Simulation summary

Formula, Symmetry, Case, Method, Surface energy [J/m2]
(01-12) Chevrel phase Mo6YbSe8 surface, -, Se termination above a half-occupied layer of Se and Mo, DFT (r2SCAN), 0.54
(100) cubic ZnCd3S4 surface, P-43m, a half-occupied layer of Cd termination above 2 S, DFT (r2SCAN), 0.66
Sn3Te2S, Immm, "(101) surface, ending in Sn over Te", r2SCAN+rVV10, 0.37
(31-1) monoclinic MnCuO2 surface, C2/m, MnCuO2 termination above MnCuO2, r2SCAN+U, 1.05
(10-11) hexagonal Ho5Ge3C surface, P63/mcm, a half-occupied layer of C termination above Ho, DFT (r2SCAN), 1.17
(100) orthorhombic CrTaP surface, Pnma, P termination above Cr, DFT (r2SCAN), 2.37
(111) orthorhombic CeSb2 surface, Cmce, Sb termination above Sb and Sb, r2SCAN+rVV10, 0.90
(110) double perovskite NbTmBa2O6 surface, -, 2 O termination above Ba2TmNbO2, DFT (r2SCAN), 1.48
Cu2ZnGeSe2S2, Fmm2, "(100) surface, ending in half a plane of Cu2S2 over ZnGeSe2", DFT (r2SCAN), 0.63
Ho2Al3Si2, C2/m, "(010) surface, ending in Ho2Al3Si2 over Ho2Al3Si2", DFT (r2SCAN), 1.37
Rb3SmP2S8, P21, "(10-2) surface, ending in S over 2 S", r2SCAN+rVV10, 0.33
(001) monoclinic Mn2LiO4 surface, C2/m, a half-occupied layer of Mn termination above Li, r2SCAN+U, 1.17
(100) orthorhombic ZnPd3Sr3 surface, Cmcm, ZnPd3Sr3 termination above ZnPd3Sr3, DFT (r2SCAN), 0.81
(102) tetragonal CdHg2MgTe4 surface, I-42m, CdHg2MgTe4 termination above CdHg2MgTe4, r2SCAN+rVV10, 0.33
SrCa3F8, Pm-3m, "(111) surface, ending in 4 F over SrCa3", DFT (r2SCAN), 0.46
(10-11) rhombohedral SnNiF6 surface, R-3, a half-occupied layer of Ni termination above F, r2SCAN+U, 0.81
(100) monoclinic C6H15NO8 surface, P21, "H (out of HO) termination above H, O (out of HO) and H", r2SCAN+rVV10, 0.17
(001) tetragonal AlGaSb2 surface, P-4m2, a half-occupied layer of Ga termination above Sb, r2SCAN+rVV10, 0.84
(11-1) M-type TaGdO4 surface, C2/c, O termination above Gd, DFT (r2SCAN), 1.33
Li2FeBr4, Cmmm, "(201) surface, ending in Br over Li2FeBr2", r2SCAN+U, 0.16
(10-14) rhombohedral YbCsS2 surface, R-3m, S termination above CsYb, r2SCAN+rVV10, 0.46
(101) orthorhombic CuLaBaS3 surface, Pnma, S termination above S, DFT (r2SCAN), 0.60
(101) orthorhombic PtCo surface, Pmma, Co termination above Pt, DFT (r2SCAN), 2.04
(010) monoclinic Zn3Cu2Sc2 surface, C2/m, Zn3Cu2Sc2 termination above Zn3Cu2Sc2, DFT (r2SCAN), 1.60
(010) orthorhombic CaCN2 surface, Pnma, CaCN2 termination above CaCN2, DFT (r2SCAN), 0.76
(01-11) trigonal HfCs2F6 surface, P-3m1, 2 F termination above F, DFT (r2SCAN), 0.18
(11-20) trigonal Zn4MgSe5 surface, P3m1, Zn4MgSe5 termination above Zn4MgSe5, DFT (r2SCAN), 0.38
Zn2SeS, R3m, "(11-20) surface, ending in Zn2SeS over Zn2SeS", DFT (r2SCAN), 0.45
B19 VPt, Pmma, "(100) surface, ending in VPt over VPt", DFT (r2SCAN), 2.27
Ru2NbAl, Fm-3m, "(100) surface, ending in half a plane of Ru over NbAl", DFT (r2SCAN), 3.13
Cs3SbO3, P213, "(110) surface, ending in O over CsO2", r2SCAN+rVV10, 0.34
(001) orthorhombic RhLa surface, Cmcm, a half-occupied layer of RhLa termination above RhLa, DFT (r2SCAN), 1.22